Computed values

MgHg4Te5 (I-4m2, no. 119), mobile holes (h⁺) | r2SCAN + SOC (remark: The undoped crystal's own electrons and holes change the coefficient by 10 μV/K or more up to 10¹⁹ per cm³ at 300 K, up to 10¹⁹ at 600 K and up to 10²⁰ at 900 K, and the second set's often at heavier doping and lower temperature too. Those values, of which some even have their sign reversed, hang on the gap, and on giving electrons and holes the same relaxation time. r2SCAN usually makes a gap too narrow. HSE06 gives these bands a gap of 0.22 eV) | (PF/τ)_max (600 K, abs(S) ≥ 100 μV/K): 9.9 ×10¹⁰ W/(m K² s)
Pb4Zr3TiO12 (P1, no. 1), conduction electrons | r2SCAN + SOC | Seebeck coefficient at 600 K and a carrier concentration of 1e+18 cm⁻³: -705 uV/K | Seebeck coefficient at 600 K and a carrier concentration of 1e+19 cm⁻³: -507 uV/K | Seebeck coefficient at 600 K and a carrier concentration of 1e+20 cm⁻³: -313 uV/K | Seebeck coefficient at 600 K and a carrier concentration of 1e+21 cm⁻³: -138 uV/K
Pt2NiGe (Fmmm, no. 69) | r²SCAN | one-dimensional rms displacement of Pt atoms at 0 K: 0.031 Å | one-dimensional rms displacement of Ni atoms at 0 K: 0.044 Å | one-dimensional rms displacement of Ge atoms at 0 K: 0.041 Å
BaTa2O3(AsO4)2 (R-3m), holes | r2SCAN + SOC | (S²σ/τ)_max at T = 300 K: 17 ×10¹⁰ W/(m K² s) | (S²σ/τ)_max at T = 600 K: 17 ×10¹⁰ W/(m K² s) | (S²σ/τ)_max at T = 900 K: 19 ×10¹⁰ W/(m K² s)
CeBr3 (P63/m) | r2SCAN+U | E_form: -2.25 eV per atom; vs experiment: formation enthalpy -891.4 kJ/mol (298 K)
MgNiF4 (I4_1md, no. 109) | r2SCAN+U | mean atomic volume: 11.0 Å³/atom
BaNi2S4 (P2_1/m, no. 11), T = 300 K | r²SCAN | cutoff frequency for 50% of the phonon heat transport: 47 1/cm | cutoff frequency for 90% of the phonon heat transport: 162 1/cm
ScCoAl5 (P4/mmm, no. 123) | r²SCAN | E_form: -0.48 eV per atom